According to DFT-r2SCAN, Sc2AlSnC (space group P4/mmm) (remark: metallic, and in good metals electrons carry most of the heat) has a K/G of 1.61, a longitudinal acoustic velocity of 6.46 km s⁻¹, a transverse speed of sound of 3.76 km s⁻¹, a vm of 4.17 km s⁻¹, a θD of 483 K and a minimum lattice thermal conductivity of 1.2 W m⁻¹ K⁻¹.
According to r2SCAN+U, hexagonal BaFe₄O₇ (space group P6₃/m) has a K/G of 2.39, a longitudinal acoustic velocity of 6.51 km s⁻¹, a transverse speed of sound of 3.37 km s⁻¹, a vm of 3.78 km s⁻¹, a θD of 474 K and a minimum lattice thermal conductivity of 1.3 W m⁻¹ K⁻¹.
At the DFT-r2SCAN level, monoclinic Ta₅Fe (space group C2/m) (remark: metallic, and in good metals electrons carry most of the heat) shows a K/G of 3.02, a longitudinal acoustic velocity of 4.20 km s⁻¹, a transverse speed of sound of 2.01 km s⁻¹, a vm of 2.26 km s⁻¹, a θD of 263 K and a minimum lattice thermal conductivity of 0.70 W m⁻¹ K⁻¹.
At the DFT-r2SCAN level, monoclinic Sr₃B₂S₆ (space group C2/c) shows a K/G of 1.76, a longitudinal acoustic velocity of 4.74 km s⁻¹, a transverse speed of sound of 2.69 km s⁻¹, a vm of 2.99 km s⁻¹, a θD of 311 K and a minimum lattice thermal conductivity of 0.69 W m⁻¹ K⁻¹.
According to DFT-r2SCAN, Ca2Zn6Al (space group P-3m1) (remark: metallic, and in good metals electrons carry most of the heat) has a K/G of 4.69, a longitudinal acoustic velocity of 4.01 km s⁻¹, a transverse speed of sound of 1.63 km s⁻¹, a vm of 1.85 km s⁻¹, a θD of 208 K and a minimum lattice thermal conductivity of 0.58 W m⁻¹ K⁻¹.
According to DFT-r2SCAN, TbTaO4 (space group P2/c) has a K/G of 2.11, a longitudinal acoustic velocity of 5.46 km s⁻¹, a transverse speed of sound of 2.94 km s⁻¹, a vm of 3.28 km s⁻¹, a θD of 423 K and a minimum lattice thermal conductivity of 1.2 W m⁻¹ K⁻¹.
At the r2SCAN+rVV10 level, rhombohedral Nb₂SeS₃ (space group R3̄m) (remark: metallic, and in good metals electrons carry most of the heat) shows a K/G of 1.81, a longitudinal acoustic velocity of 4.02 km s⁻¹, a transverse speed of sound of 2.27 km s⁻¹, a vm of 2.52 km s⁻¹, a θD of 274 K and a minimum lattice thermal conductivity of 0.63 W m⁻¹ K⁻¹.
At the r2SCAN+U level, orthorhombic ZnFeSiO₄ (space group Cmcm) shows a K/G of 2.68, a longitudinal acoustic velocity of 7.08 km s⁻¹, a transverse speed of sound of 3.53 km s⁻¹, a vm of 3.96 km s⁻¹, a θD of 535 K and a minimum lattice thermal conductivity of 1.6 W m⁻¹ K⁻¹.
At the DFT-r2SCAN level, orthorhombic CaPdAl₂ (space group Cmcm) (remark: metallic, and in good metals electrons carry most of the heat) shows a K/G of 1.56, a longitudinal acoustic velocity of 5.18 km s⁻¹, a transverse speed of sound of 3.04 km s⁻¹, a vm of 3.37 km s⁻¹, a θD of 370 K and a minimum lattice thermal conductivity of 0.85 W m⁻¹ K⁻¹.
According to r2SCAN+U, monoclinic Co₃(PO₄)₂·H₂O (space group P2₁/c) has a K/G of 2.39, a longitudinal acoustic velocity of 5.62 km s⁻¹, a transverse speed of sound of 2.91 km s⁻¹, a vm of 3.26 km s⁻¹, a θD of 435 K and a minimum lattice thermal conductivity of 1.3 W m⁻¹ K⁻¹.
At the DFT-r2SCAN level, monoclinic TlVO₂(SO₄)·3H₂O (space group P2₁) shows a K/G of 2.02, a longitudinal acoustic velocity of 4.03 km s⁻¹, a transverse speed of sound of 2.20 km s⁻¹, a vm of 2.46 km s⁻¹, a θD of 331 K and a minimum lattice thermal conductivity of 0.96 W m⁻¹ K⁻¹.
At the DFT-r2SCAN level, tetragonal Ti₃Rh₂Ir (space group P4/mmm) (remark: metallic, and in good metals electrons carry most of the heat) shows a K/G of 2.92, a longitudinal acoustic velocity of 5.47 km s⁻¹, a transverse speed of sound of 2.66 km s⁻¹, a vm of 2.98 km s⁻¹, a θD of 362 K and a minimum lattice thermal conductivity of 1.0 W m⁻¹ K⁻¹.
According to DFT-r2SCAN, orthorhombic MnAl (space group Pmma) (remark: metallic, and in good metals electrons carry most of the heat) has a K/G of 1.35, a longitudinal acoustic velocity of 6.03 km s⁻¹, a transverse speed of sound of 3.68 km s⁻¹, a vm of 4.07 km s⁻¹, a θD of 502 K and a minimum lattice thermal conductivity of 1.3 W m⁻¹ K⁻¹.
At the r2SCAN+rVV10 level, C5H11Cl2O3V (space group P-1) shows a K/G of 1.80, a longitudinal acoustic velocity of 3.58 km s⁻¹, a transverse speed of sound of 2.02 km s⁻¹, a vm of 2.25 km s⁻¹, a θD of 313 K and a minimum lattice thermal conductivity of 0.93 W m⁻¹ K⁻¹.
At the DFT-r2SCAN level, monoclinic LaSc₃(BO₃)₄ (space group C2/c) shows a K/G of 2.98, a longitudinal acoustic velocity of 7.66 km s⁻¹, a transverse speed of sound of 3.69 km s⁻¹, a vm of 4.14 km s⁻¹, a θD of 553 K and a minimum lattice thermal conductivity of 1.7 W m⁻¹ K⁻¹.
According to DFT-r2SCAN, triclinic Li₅Nb₆O₁₈ (space group P1) has a K/G of 1.67, a longitudinal acoustic velocity of 6.45 km s⁻¹, a transverse speed of sound of 3.72 km s⁻¹, a vm of 4.13 km s⁻¹, a θD of 553 K and a minimum lattice thermal conductivity of 1.6 W m⁻¹ K⁻¹.
At the r2SCAN+rVV10 level, orthorhombic Rb₃SbS₄ (space group Pnma) shows a K/G of 1.94, a longitudinal acoustic velocity of 3.06 km s⁻¹, a transverse speed of sound of 1.69 km s⁻¹, a vm of 1.88 km s⁻¹, a θD of 177 K and a minimum lattice thermal conductivity of 0.36 W m⁻¹ K⁻¹.
At the DFT-r2SCAN level, triclinic Zr₆ZnO (space group P1̄) (remark: metallic, and in good metals electrons carry most of the heat) shows a K/G of 2.15, a longitudinal acoustic velocity of 5.21 km s⁻¹, a transverse speed of sound of 2.79 km s⁻¹, a vm of 3.12 km s⁻¹, a θD of 344 K and a minimum lattice thermal conductivity of 0.83 W m⁻¹ K⁻¹.
At the DFT-r2SCAN level, monoclinic Ba₅Nb₂O₉(O₂) (space group C2/c) shows a K/G of 2.15, a longitudinal acoustic velocity of 4.75 km s⁻¹, a transverse speed of sound of 2.54 km s⁻¹, a vm of 2.84 km s⁻¹, a θD of 334 K and a minimum lattice thermal conductivity of 0.85 W m⁻¹ K⁻¹.
According to DFT-r2SCAN, rhombohedral Mg₂CuZn₃ (space group R3̄m) (remark: metallic, and in good metals electrons carry most of the heat) has a K/G of 1.47, a longitudinal acoustic velocity of 5.40 km s⁻¹, a transverse speed of sound of 3.23 km s⁻¹, a vm of 3.57 km s⁻¹, a θD of 428 K and a minimum lattice thermal conductivity of 1.1 W m⁻¹ K⁻¹.
According to DFT-r2SCAN, orthorhombic SrB₄O₇ (space group Pmn2₁) has a K/G of 1.22, a longitudinal acoustic velocity of 9.15 km s⁻¹, a transverse speed of sound of 5.73 km s⁻¹, a vm of 6.31 km s⁻¹, a θD of 924 K and a minimum lattice thermal conductivity of 2.8 W m⁻¹ K⁻¹.
At the DFT-r2SCAN level, triclinic SrGa₂(P₂O₇)₂ (space group P1̄) shows a K/G of 1.72, a longitudinal acoustic velocity of 6.36 km s⁻¹, a transverse speed of sound of 3.64 km s⁻¹, a vm of 4.05 km s⁻¹, a θD of 529 K and a minimum lattice thermal conductivity of 1.5 W m⁻¹ K⁻¹.
According to r2SCAN+rVV10, Ba2SeS (space group I41/amd) has a K/G of 1.74, a longitudinal acoustic velocity of 4.06 km s⁻¹, a transverse speed of sound of 2.32 km s⁻¹, a vm of 2.57 km s⁻¹, a θD of 236 K and a minimum lattice thermal conductivity of 0.46 W m⁻¹ K⁻¹.
At the DFT-r2SCAN level, tetragonal Ta₂Rh₂In (space group I4/mmm) (remark: metallic, and in good metals electrons carry most of the heat) shows a K/G of 3.86, a longitudinal acoustic velocity of 4.30 km s⁻¹, a transverse speed of sound of 1.89 km s⁻¹, a vm of 2.13 km s⁻¹, a θD of 247 K and a minimum lattice thermal conductivity of 0.68 W m⁻¹ K⁻¹.
According to DFT-r2SCAN, trigonal CaNbSbO₆ (space group P3̄1c) has a K/G of 2.12, a longitudinal acoustic velocity of 6.02 km s⁻¹, a transverse speed of sound of 3.24 km s⁻¹, a vm of 3.62 km s⁻¹, a θD of 454 K and a minimum lattice thermal conductivity of 1.2 W m⁻¹ K⁻¹.
At the DFT-r2SCAN level, hexagonal Sc₆FeAl₂ (space group P6̄2m) (remark: metallic, and in good metals electrons carry most of the heat) shows a K/G of 1.84, a longitudinal acoustic velocity of 6.01 km s⁻¹, a transverse speed of sound of 3.37 km s⁻¹, a vm of 3.75 km s⁻¹, a θD of 403 K and a minimum lattice thermal conductivity of 0.92 W m⁻¹ K⁻¹.
According to r2SCAN+rVV10, triclinic C₆H₈N₁₂Zn (space group P1̄) has a K/G of 2.57, a longitudinal acoustic velocity of 3.73 km s⁻¹, a transverse speed of sound of 1.89 km s⁻¹, a vm of 2.12 km s⁻¹, a θD of 291 K and a minimum lattice thermal conductivity of 0.89 W m⁻¹ K⁻¹.
According to DFT-r2SCAN, TiMoN2 (space group P4/mmm) (remark: metallic, and in good metals electrons carry most of the heat) has a K/G of 2.11, a longitudinal acoustic velocity of 8.07 km s⁻¹, a transverse speed of sound of 4.35 km s⁻¹, a vm of 4.86 km s⁻¹, a θD of 674 K and a minimum lattice thermal conductivity of 2.0 W m⁻¹ K⁻¹.
At the DFT-r2SCAN level, AgPtInO4 (space group Imma) shows a K/G of 3.74, a longitudinal acoustic velocity of 4.69 km s⁻¹, a transverse speed of sound of 2.08 km s⁻¹, a vm of 2.35 km s⁻¹, a θD of 294 K and a minimum lattice thermal conductivity of 0.87 W m⁻¹ K⁻¹.
According to DFT-r2SCAN, orthorhombic Y₆Ir₅Ag (space group Immm) (remark: metallic, and in good metals electrons carry most of the heat) has a K/G of 2.88, a longitudinal acoustic velocity of 4.13 km s⁻¹, a transverse speed of sound of 2.01 km s⁻¹, a vm of 2.26 km s⁻¹, a θD of 246 K and a minimum lattice thermal conductivity of 0.61 W m⁻¹ K⁻¹.
According to DFT-r2SCAN, betaII-Li₂ZnSiO₄ has a K/G of 1.95, a longitudinal acoustic velocity of 7.00 km s⁻¹, a transverse speed of sound of 3.86 km s⁻¹, a vm of 4.30 km s⁻¹, a θD of 593 K and a minimum lattice thermal conductivity of 1.8 W m⁻¹ K⁻¹.
According to DFT-r2SCAN, orthorhombic LaP₃O₉ (space group C222₁) has a K/G of 2.59, a longitudinal acoustic velocity of 5.51 km s⁻¹, a transverse speed of sound of 2.78 km s⁻¹, a vm of 3.12 km s⁻¹, a θD of 385 K and a minimum lattice thermal conductivity of 1.1 W m⁻¹ K⁻¹.